r²SCAN gives an In atom (bonded to 6 O at 2.11 to 2.30 Å) in a-InGaZnO4 (low density, 4.75 g/cc) (pristine, quenched model 2) (remark: such values missed their lab check, which had only other elements; a learned potential made the glass) a quadrupole coupling C_Q of ¹¹⁵In of 212 MHz and a field-gradient asymmetry η of 0.45.